GaAl3As4 (space group P-43m) by r2SCAN => dimensionless Fröhlich hole–LO-phonon coupling strength 0.27, electron Fröhlich coupling constant 0.14
ordered Hf0.5Zr0.5O2 (space group P-4m2) by r2SCAN => dimensionless Fröhlich hole–LO-phonon coupling strength 3.7, electron Fröhlich coupling constant 2.8
Y2(CN2)3 (space group C2/m) by r2SCAN => dimensionless Fröhlich hole–LO-phonon coupling strength 3.9, electron Fröhlich coupling constant 2.9
Ba3Te2Se (space group P-3m1) by r2SCAN => dimensionless Fröhlich hole–LO-phonon coupling strength 2.2, electron Fröhlich coupling constant 1.9
Ca2HfO4 (space group Pbam) by r2SCAN => dimensionless Fröhlich hole–LO-phonon coupling strength 5.1, electron Fröhlich coupling constant 2.5
MgZn2S3 (space group Cmc21) by r2SCAN => dimensionless Fröhlich hole–LO-phonon coupling strength 1.5, electron Fröhlich coupling constant 0.68
wurtzite MgSe (space group P63mc) by r2SCAN => dimensionless Fröhlich hole–LO-phonon coupling strength 1.7, electron Fröhlich coupling constant 0.71
PrCdSbO (space group P4/nmm) by r2SCAN => dimensionless Fröhlich hole–LO-phonon coupling strength 1.0, electron Fröhlich coupling constant 1.6
β-Si3N4 by r2SCAN => dimensionless Fröhlich hole–LO-phonon coupling strength 1.4, electron Fröhlich coupling constant 1.0
chalcopyrite ZnSnAs2 (space group I-42d) by r2SCAN => dimensionless Fröhlich hole–LO-phonon coupling strength 0.12, electron Fröhlich coupling constant 0.035
AgZn2AlS4 (space group I-42m) by r2SCAN => dimensionless Fröhlich hole–LO-phonon coupling strength 1.3, electron Fröhlich coupling constant 0.55
In3GaN4 (space group Cm) by r2SCAN => dimensionless Fröhlich hole–LO-phonon coupling strength 0.71, electron Fröhlich coupling constant 0.15
α-SrSiO3 (space group C2/c) by r2SCAN => dimensionless Fröhlich hole–LO-phonon coupling strength 14, electron Fröhlich coupling constant 2.8
ordered GeSe0.5S0.5 (space group P21/m) by r2SCAN => dimensionless Fröhlich hole–LO-phonon coupling strength 0.70, electron Fröhlich coupling constant 0.46
CaAl4O7 (space group C2/c) by r2SCAN => dimensionless Fröhlich hole–LO-phonon coupling strength 6.8, electron Fröhlich coupling constant 2.5
AgCdGaTe3 (space group Cm) by r2SCAN => dimensionless Fröhlich hole–LO-phonon coupling strength 0.33, electron Fröhlich coupling constant 0.15
kesterite Ag2ZnSiSe4 by r2SCAN => dimensionless Fröhlich hole–LO-phonon coupling strength 0.86, electron Fröhlich coupling constant 0.36
HgZn3Se4 (space group Pmn21) by r2SCAN => dimensionless Fröhlich hole–LO-phonon coupling strength 0.94, electron Fröhlich coupling constant 0.40
tetragonal zircon BiVO4 by r2SCAN => dimensionless Fröhlich hole–LO-phonon coupling strength 2.8, electron Fröhlich coupling constant 4.5
Cu2ZnSnS4 (space group Pmn21) by r2SCAN => dimensionless Fröhlich hole–LO-phonon coupling strength 0.41, electron Fröhlich coupling constant 0.17
Hg3BeS4 (space group I-42m) by r2SCAN => dimensionless Fröhlich hole–LO-phonon coupling strength 1.4, electron Fröhlich coupling constant 0.65
ordered In0.125Ga0.875N (space group Cm) by r2SCAN => dimensionless Fröhlich hole–LO-phonon coupling strength 1.2, electron Fröhlich coupling constant 0.40
MgHg2CdS4 (space group I-42m) by r2SCAN => dimensionless Fröhlich hole–LO-phonon coupling strength 1.8, electron Fröhlich coupling constant 0.83
BaSi7P10 (space group P1) by r2SCAN => dimensionless Fröhlich hole–LO-phonon coupling strength 0.90, electron Fröhlich coupling constant 0.46
pyrite-type RuTe2 by r2SCAN => dimensionless Fröhlich hole–LO-phonon coupling strength 0.32, electron Fröhlich coupling constant 0.17
beta-Li2SnO3 by r2SCAN => dimensionless Fröhlich hole–LO-phonon coupling strength 6.3, electron Fröhlich coupling constant 2.3
Zn2InPN4 (space group Pmn21) by r2SCAN => dimensionless Fröhlich hole–LO-phonon coupling strength 1.5, electron Fröhlich coupling constant 0.64
Ag3P11 (space group Cm) by r2SCAN => dimensionless Fröhlich hole–LO-phonon coupling strength 0.067, electron Fröhlich coupling constant 0.080
BeAs2 (space group C2/c) by r2SCAN => dimensionless Fröhlich hole–LO-phonon coupling strength 0.016, electron Fröhlich coupling constant 0.021
TiO2-II by r2SCAN => dimensionless Fröhlich hole–LO-phonon coupling strength 2.4, electron Fröhlich coupling constant 2.5
Li2In2SiS6 (space group Cc) by r2SCAN => dimensionless Fröhlich hole–LO-phonon coupling strength 2.3, electron Fröhlich coupling constant 1.4
ordered AlSb0.25As0.75 (space group P-43m) by r2SCAN => dimensionless Fröhlich hole–LO-phonon coupling strength 0.24, electron Fröhlich coupling constant 0.15